Computed values

We ran CHGNet 0.3.0 (machine-learned potential) on OsNaO₃ (R3̄c) (remark: without LO-TO splitting) and found that its top optical phonon is 630 cm-1.
When AlIn₃As₃Sb (Pm) is calculated with DFT-PBEsol (remark: without LO-TO splitting), the top optical phonon is 322 cm-1.
We ran PBEsol+D3 on Mg2CdHgTe4 (I-4) (remark: without LO-TO splitting) and found that its top optical phonon is 277 cm-1.
When Ag2CdGeS3Se (Cm) is calculated with DFT (LDA) (remark: without LO-TO splitting), the top optical phonon is 365 cm-1.
When Ba5In (P4/mmm) (-1.2% biaxial strain in the (100) plane) is calculated with MACE-MPA-0 (machine-learned potential) (remark: without LO-TO splitting), the top optical phonon is 86 cm-1.
We ran EAM (force field) on Ni₅Ta (P6̄2m) (uniaxial [0001] strain of -4.5%) (remark: without LO-TO splitting) and found that its top optical phonon is 340 cm-1.
When BiRbK₂F₆ (R3) (ε_biax = +3% in the (112̄0) plane) is calculated with DFT-r2SCAN (remark: without LO-TO splitting), the top optical phonon is 421 cm-1.
When BiNO₂F₆ (Cmmm) (under 1.5 GPa) is calculated with HSE06+D3 (remark: without LO-TO splitting), the top optical phonon is 2609 cm-1.
When AlZr₂ (P6̄2m) is calculated with PET-MAD-S 1.6 (machine-learned potential) (remark: without LO-TO splitting), the top optical phonon is 313 cm-1.
We ran PET-OMAD-S (machine-learned potential) on LaCsSeTe (R3m) (remark: without LO-TO splitting) and found that its top optical phonon is 138 cm-1.
We ran DFT-HSE06 on hcp Ti (uniaxial [112̄0] strain of +1%) (remark: without LO-TO splitting) and found that its top optical phonon is 181 cm-1.
When AlGaAg₂O₄ (P3̄m1) is calculated with DFT-PBEsol (remark: without LO-TO splitting), the top optical phonon is 722 cm-1.
When WGe₂ (I4/mmm) (ε_biax = +1% in the (001) plane) is calculated with DFT-PBEsol (remark: without LO-TO splitting), the top optical phonon is 269 cm-1.
When RhCr₂ (Fd3̄m) is calculated with rev-vdW-DF2 (remark: without LO-TO splitting), the top optical phonon is 282 cm-1.
We ran DFT-r2SCAN on AlGaScN₃ (I4mm) (under 5 GPa) (remark: without LO-TO splitting) and found that its top optical phonon is 758 cm-1.
We ran DFT-r2SCAN on Cd₅MgSe₂Te₄ (P3m1) (remark: without LO-TO splitting) and found that its top optical phonon is 270 cm-1.
We ran DFT-HSE06 on BiNi₆Sb (Cmmm) (remark: doubtful: it relaxed to a cell whose proportions differ from the given one's by over 8%; without LO-TO splitting) and found that its top optical phonon is 246 cm-1.
When Al₄NiPdY₂ (Amm2) is calculated with DFT-PBEsol (remark: without LO-TO splitting), the top optical phonon is 373 cm-1.
When Ca₃SiO₅ (P4̄3m) (at the lattice parameters of Ca₃GeO₅) is calculated with DFT-r2SCAN (remark: without LO-TO splitting), the top optical phonon is 898 cm-1.
We ran PET-OMat-S (machine-learned potential) on InB5P6 (R3) (remark: without LO-TO splitting) and found that its top optical phonon is 752 cm-1.
When Hf2MnVPt4 (Cmmm) (on the lattice of Mo2MnVPt4) is calculated with PET-OMat-S (machine-learned potential) (remark: without LO-TO splitting), the top optical phonon is 274 cm-1.
When MnAgGa (P63/mmc) is calculated with PET-OMat-S (machine-learned potential) (remark: without LO-TO splitting), the top optical phonon is 205 cm-1.
We ran DFT-HSE06 on PtMo₃Nb₄ (Pmmm) (+4.5% biaxial (001) strain at constant perpendicular cell length) (remark: without LO-TO splitting) and found that its top optical phonon is 233 cm-1.
When K3CdH5 (I4/mcm) is calculated with DFT-PBEsol (remark: without LO-TO splitting), the top optical phonon is 1471 cm-1.
When B2 AuMg (Pm-3m) (+0.75% biaxial strain in the (001) plane) is calculated with WC (remark: without LO-TO splitting), the top optical phonon is 215 cm-1.
We ran optB88-vdW on IrNbTaV (F4̄3m) (at the lattice parameters of TiTaNbIr) (remark: without LO-TO splitting) and found that its top optical phonon is 212 cm-1.
We ran SG4 on ScInO₂ (R3̄m) (remark: without LO-TO splitting) and found that its top optical phonon is 597 cm-1.
We ran MACE-MPA-0 (machine-learned potential) on PdTi₅ (Cmmm) (uniaxial [100] strain of +3%) (remark: without LO-TO splitting) and found that its top optical phonon is 210 cm-1.
When Pt₂Nb (Immm) is calculated with optB88-vdW (remark: without LO-TO splitting), the top optical phonon is 193 cm-1.
When Sn2CGe (P63mc) is calculated with DFT-r2SCAN (remark: without LO-TO splitting), the top optical phonon is 546 cm-1.
When Au₂Nb (I4/mmm) is calculated with MACE-MPA-0 (machine-learned potential) (remark: without LO-TO splitting), the top optical phonon is 188 cm-1.
When Hg2SnGeP4 (I-4) is calculated with DFT-r2SCAN (remark: without LO-TO splitting), the top optical phonon is 364 cm-1.